First-principles data

$\mathrm{P_{Se}}$ (site 4 of 5) in triclinic Zr$_2$Hf$_2$S$_3$Se$_5$ [P1] (1 in 10) was studied in r2SCAN+D3(BJ), where its cell length a equals 3.700 Å, its b equals 6.444 Å, its unit-cell edge length c equals 12.58 Å, its ⟨d⟩ from the doped site to its 3 NNs equals 2.550 Å and its volume change per atom equals -1.787 %.